Simulation summary

- TaMo3 [Immm]: PBEsol density of states within about 0.4 eV of the Fermi level 0.500 states/eV per atom
- LiNbRhGa [F-43m]: PBEsol mean electron mass 0.27 m_e